DFT results

1. Ti2MnFeIr2Ga2 in P-4m2: r2SCAN meta-GGA elastic constant C11 290 GPa, elastic constant C12 57.5 GPa, elastic constant C13 157 GPa, elastic constant C33 196 GPa, elastic constant C44 122 GPa, elastic constant C66 32.5 GPa
2. NaUO2(BO3) in Pbcm: r2SCAN meta-GGA density of states effective mass for electrons 21 mₑ, effective density of states at the conduction band edge at 300 K 2.4e+21 cm^-3, CB1–CB2 separation 0.00 eV, mh* 1.2 mₑ, DOS effective mass m*_DOS (holes) 3.6 mₑ, effective valence band density of states (300 K) 1.7e+20 cm^-3
3. Rb3VS4 in Pnma: r2SCAN + spin-orbit coupling SOC-induced valence-band spin splitting 0.00 meV, spin-splitting parameter α of the valence band 0.00 eV Å, spin-splitting energy ΔE (CB) 0.00 meV, conduction-band spin-splitting coefficient α 0.00 eV Å
4. RbYF4 in Cmcm: r2SCAN meta-GGA shortest Y–F bond length 2.13 angstrom, shortest Rb–F bond length 2.88 angstrom
5. KCu2SnF8 in P-1: r2SCAN+U calculated fundamental gap including spin–orbit effects 0.00 eV
6. LaAuS2 in P21/m: r2SCAN+rVV10 modulus of rigidity 15.5 GPa, Young's modulus of elasticity 40.8 GPa, Poisson's ratio ν 0.32, density 6.01 g cm⁻³, hydrostatic bulk modulus 30.2 GPa, Ranganathan–Ostoja-Starzewski anisotropy index 3.1
7. Cs5Se3 in I4/m: r2SCAN+rVV10 volume 40.6 A^3/atom
8. LaCo4Ga8 in I4/mmm: r2SCAN meta-GGA total magnetic moment per atom 0.41 Bohr magnetons per atom
9. MnOF in C2: r2SCAN+U Curie temperature (Tc) 135 K, mean-field ordering temperature 196 K, TCW 193 K, magnon bandwidth 40 meV, magnon stiffness constant D 41 meV Å², exchange stiffness parameter 2.0 pJ/m
10. GeV2O4F2 in Pnma: r2SCAN+U c-axis hole mass mh,c 12 mₑ, hole effective mass along the a axis 13 mₑ, hole effective mass along [010] 18 mₑ
11. Ba3MgGe2O8 in P-3: r2SCAN + spin-orbit coupling SOC-induced valence-band spin splitting 0.00 meV, spin-splitting parameter α of the valence band 0.00 eV Å, spin-splitting energy ΔE (CB) 0.00 meV, conduction-band spin-splitting coefficient α 0.00 eV Å
12. Rb2MoSe3 in C2/m: r2SCAN+rVV10 E_above_hull 42 meV atom⁻¹, cohesive energy (E_coh) 3.62 eV atom⁻¹, density 4.10 g cm⁻³
13. La2Ir4GeAs3 in P-4m2: r2SCAN meta-GGA Im ε_inter at ħω = 0.5 eV 42, Im ε_inter at ħω = 0.75 eV 24, Im ε_inter at ħω = 1 eV 20, Im ε_inter at ħω = 1.25 eV 23, Im ε_inter at ħω = 1.5 eV 20, Im ε_inter at ħω = 2 eV 14
14. BaAgHgF6 in P1: HSE06 hybrid DFT calculated lowest direct bandgap 3.54 eV, calculated fundamental gap including spin–orbit effects 3.01 eV
15. Mg2IrH5 in I4mm: r2SCAN meta-GGA Mg-site Vzz -0.62 ×10²¹ V/m², quadrupole asymmetry parameter for magnesium 0.64, size of the Mg NMR quadrupolar coupling CQ 2.97 MHz, highest pure quadrupole resonance frequency of magnesium 0.835 MHz
16. Y2ZrGa9 in P4/mmm: r2SCAN meta-GGA ωp 5.49 eV, Fermi-surface rms average of vF 8.07 ×10⁵ m/s, ρλ 14.5 ×10⁻¹⁶ Ω m², ħω_p,min 5.32 eV, largest principal plasma frequency 5.56 eV, electrical resistivity times electron mean free path (ρ·λ) for transport along the best axis 14.1 ×10⁻¹⁶ Ω m²
17. C8H10CuN4O6 in P-1: r2SCAN+rVV10 effective valence band density of states (300 K) 4.9e+20 cm^-3, splitting between the top valence band and the next same-spin band 0.11 eV, magnitude of the VBM offset between spin channels 0.02 eV
18. SrYCr2O8 in F222: r2SCAN+U linear pressure coefficient of Eg 2.9 meV/GPa, calculated bandgap volume deformation potential αV -0.31 eV, calculated volume deformation potential of the minimum direct band gap 0.03 eV, fractional change in magnetic moment per fractional change in volume 0.22, hydrostatic bulk modulus 106 GPa
19. Ga in Cmce: r2SCAN meta-GGA elastic constant C11 102 GPa, elastic constant C12 30.0 GPa, elastic constant C13 48.4 GPa, elastic constant C22 149 GPa, elastic constant C23 28.2 GPa, elastic constant C33 113 GPa
20. Y3AuC in Pnma: r2SCAN meta-GGA μ_0M_s 0.094 T, spin polarization of the density of states at the Fermi level 28 %
21. Sm2SiO4Se in Pbcm: r2SCAN meta-GGA (remark: 4f levels left out) E_above_hull 0.0 meV atom⁻¹, density 6.60 g cm⁻³ [lab value: density 6.595 g/cm³ (orthorhombic, calculated from X-ray cell)]
22. LaMgGa3 in Cmcm: r2SCAN meta-GGA maximum ρλ over the transport axes 34.0 ×10⁻¹⁶ Ω m²
23. La8NTe3S3 in R-3m: r2SCAN+rVV10 fractional change in magnetic moment per fractional change in volume 0.64, hydrostatic bulk modulus 63.1 GPa
24. Sr8Sb5I in I-4: r2SCAN+rVV10 shifted to the HSE06 gap calculated absorption onset relative to the band gap 0.14 eV, direct absorption edge (α = 10 μm⁻¹) 2.19 eV, α at 589 nm (direct transitions only) 5.7 per μm, theoretical maximum power conversion efficiency of a 0.5 μm thick solar cell from direct absorption 22.5 %